Calculated properties

SiF2N(CH3)2 adsorbed on Ni/Si-terminated NiSi(010) (axes b < a < c) by rev-vdW-DF2 -> shortest adsorbate-to-substrate N–Si bond distance 1.96 Å, shortest adsorbate-to-substrate Si–Ni bond distance 2.21 Å, adsorbate C–N bond length 1.50 Å, adsorbate N–Si bond length 1.93 Å, adsorbate Si–F bond length 1.62 Å
Zr(NMe2)4 adsorbed on bare CoSi2(111), ending in a Si-Co-Si trilayer, coverage 0.91 per nm², intact by vdW-DF2 -> shortest N(adsorbate)-Si(surface) bond length 1.91 Å
CH$_3$N adsorbate on the Co/Si-terminated CoSi(100) facet by rev-vdW-DF2 -> shortest adsorbate-to-substrate N–Si bond distance 1.80 Å, shortest adsorbate-to-substrate N–Co bond distance 1.96 Å, adsorbate C–H bond length 1.10 Å, adsorbate C–N bond length 1.46 Å
HN(CH3)2 adsorbed on Si-terminated IrSi(011) (axes b < a < c) by rev-vdW-DF2 -> shortest adsorbate-to-substrate N–Si bond distance 1.97 Å, adsorbate C–N bond length 1.49 Å
SiHN(C(CH3)(NCH3))(CH3) adsorbed on Si-terminated NiSi2(111) by rev-vdW-DF2 -> shortest adsorbate-to-substrate N–Si bond distance 1.89 Å, shortest adsorbate-to-substrate Si–Ni bond distance 2.24 Å, shortest bond between an Si atom of the adsorbate and an Si atom of the surface 2.29 Å, longest C-N bond length in the adsorbate 1.47 Å, intramolecular C–C bond length of the adsorbed species 1.50 Å, adsorbate N–Si bond length 1.82 Å
NH$_2$(ads) on the mixed Si–Ti termination of C54-TiSi$_2$(131) (unit cell edges a < b < c) by rev-vdW-DF2 -> shortest adsorbate-to-substrate N–Si bond distance 1.87 Å, shortest adsorbate-to-substrate N–Ti bond distance 2.20 Å, longest N-H bond length in the adsorbate 1.03 Å
SiCl$_2$N(CH$_3$)$_2$ adspecies on the Si termination of TaSi$_2$(10$\bar{1}$2) by rev-vdW-DF2 -> shortest adsorbate-to-substrate N–Si bond distance 1.94 Å, shortest adsorbate-to-substrate Si–Ta bond distance 2.61 Å, shortest bond between an Si atom of the adsorbate and an Si atom of the surface 2.67 Å, adsorbate C–N bond length 1.49 Å, adsorbate N–Si bond length 1.94 Å, longest Si-Cl bond length in the adsorbate 2.11 Å